Simulation summary

As4CaIn2Sr2 in C2/m, No. 12 | DFT (PBEsol) (remark: doubtful: the cell and its end members may not have kept one structure) | mixing energy relative to Sr3In2As4 and Ca3In2As4 in the C2/m structure: -6.941 meV atom⁻¹